{"compound": "BiMg2Se", "space_group": "No. 166", "method": "r²SCAN", "wavelength of the dip in R(λ) [nm]": 400, "dip reflectance [%]": 24}
{"compound": "Al2Rh2La", "space_group": "No. 139", "method": "r²SCAN", "ħω_p (intraband, unscreened) [eV]": 4.96, "minimum Drude plasma frequency over polarization directions [eV]": 4.18, "lowest-energy plasmon [eV]": 14.22, "plasmonic quality factor −ε_1/ε_2 at 633 nm": 0.06, "solar absorptivity of the opaque material [%]": 36, "visible light transmittance of a 10 nm film [%]": 24}
{"compound": "CaScNpO6", "space_group": "P-31c", "method": "r²SCAN", "energy offset between the first and second valence bands [eV]": 0.07}
{"compound": "NpCuTlBr6", "space_group": "No. 163", "method": "r²SCAN+U+rVV10", "net magnetization [T]": 0.12}
{"compound": "OsY4Br4", "space_group": "No. 15", "method": "r²SCAN+rVV10", "electron m* at 8° relative to the a–b plane normal [mₑ]": 2.0, "electron effective mass along b [mₑ]": 3.9, "electron mass 8° off the a-axis [mₑ]": 4.0}
{"compound": "Ni13Ca4C4", "space_group": "No. 65", "method": "r²SCAN", "computed band gap [eV]": 0.00}
{"compound": "Al2ZrSc", "space_group": "No. 47", "method": "r²SCAN", "3d-projected electron count per Sc site in the occupied bands": 1.9, "occupied Sc 3d band centre relative to E_F [eV]": -1.65, "4d-projected electron count per Zr site in the occupied bands": 3.2, "occupied Zr 4d band centre relative to E_F [eV]": -1.79, "3p-projected electron count per Al site in the occupied bands": 2.3, "occupied Al 3p band centre relative to E_F [eV]": -2.60}
{"compound": "Tl2GdP2S7", "space_group": "C2/m", "method": "r²SCAN+rVV10", "paramagnetic Curie temperature θ_p [K]": -0.51}
{"compound": "Ga2Te5", "space_group": "No. 36", "method": "r²SCAN+rVV10 shifted to the HSE06 gap", "computed absorption onset relative to the band gap [eV]": 0.12, "direct absorption onset at α = 10 μm⁻¹ [eV]": 1.67, "α at 589 nm (direct transitions only) [per μm]": 23, "limiting efficiency of a 0.5-micrometre-thick solar cell based on the direct absorption spectrum [%]": 29.5}
{"compound": "EuN3O9", "space_group": "No. 14", "method": "r²SCAN+rVV10", "elastic stiffness C44 [GPa]": 5.8, "elastic stiffness C55 [GPa]": 10.1, "elastic stiffness C66 [GPa]": 11.4, "elastic stiffness C15 [GPa]": -2.5, "elastic stiffness C25 [GPa]": -3.9, "elastic stiffness C35 [GPa]": -3.8}
{"compound": "α-Mg2V2O7", "space_group": "P21/c", "method": "GW (G₀W₀@r²SCAN)", "computed direct band gap [eV]": 5.70, "Z factor at the valence band edge": 0.75, "Z factor at the conduction band edge": 0.74}
{"compound": "Ag7Au3In2", "space_group": "Cmmm", "method": "r²SCAN", "minimum gold–indium bond distance d_min [angstrom]": 2.82, "distance between nearest silver atoms [angstrom]": 2.84, "minimum silver–gold bond distance d_min [angstrom]": 2.84}
{"compound": "Ca2PbVCl8", "space_group": "P2/m", "method": "r²SCAN+U+rVV10", "hole effective mass along the c axis [mₑ]": 39}
{"compound": "Y10Ge3Se7", "space_group": "No. 12", "method": "r²SCAN", "Fermi-level density of states [per eV per atom]": 0.32}
{"compound": "ordered Ta0.75Nb0.25Cr2", "space_group": "No. 156", "method": "r²SCAN", "distance between nearest chromium atoms [angstrom]": 2.39, "minimum tantalum–chromium bond distance d_min [angstrom]": 2.83, "minimum niobium–chromium bond distance d_min [angstrom]": 2.84}
{"compound": "Zn2AuY2", "space_group": "No. 12", "method": "r²SCAN", "CIE 1976 lightness": 79, "CIELAB a* (+ red, − green)": 0.00, "CIE 1976 b* coordinate": 11, "CIELAB chroma C*": 11}
{"compound": "Ag3Ca7N2", "space_group": "No. 65", "method": "r²SCAN", "CIE 1976 lightness": 63, "CIELAB a* (+ red, − green)": -5, "CIE 1976 b* coordinate": -7, "CIELAB chroma C*": 8}
{"compound": "Y2ScPd9", "space_group": "P4/mmm", "method": "r²SCAN", "Fermi-level density of states [per eV per atom]": 0.42}
{"compound": "Li2GeWO6", "space_group": "No. 146", "method": "r²SCAN", "minimum germanium–oxygen bond distance d_min [angstrom]": 1.82, "minimum tungsten–oxygen bond distance d_min [angstrom]": 1.85, "minimum lithium–oxygen bond distance d_min [angstrom]": 2.07}
{"compound": "Sc4Mg3Cu", "space_group": "P4/mmm", "method": "r²SCAN", "electric field gradient (EFG) V_zz at copper nuclei [×10²¹ V/m²]": 0.51, "EFG asymmetry parameter η at the Cu site": 0.00, "Cu quadrupolar coupling constant C_Q (absolute value) [MHz]": 2.70, "highest ν_NQR(Cu) [MHz]": 1.35}
{"compound": "CuMgTiP3O12", "space_group": "No. 161", "method": "r²SCAN", "2p-projected electron count per O site in the occupied bands": 5.0, "oxygen 2p band centre (filled states only, valence band top at zero) [eV]": -3.10}
{"compound": "Sn2CuNi", "space_group": "No. 11", "system": "119Sn nuclear gamma resonance (NGR) spectrum", "method": "r²SCAN", "mean IS (vs. CaSnO3 or SnO2) [mm/s]": 2.05}
{"compound": "MoCuTeO6", "space_group": "No. 113", "method": "r²SCAN+rVV10", "net magnetization [T]": 0.10}
{"compound": "Fr2Na2IrO4", "space_group": "C2/m", "method": "HSE", "computed band gap [eV]": 2.12}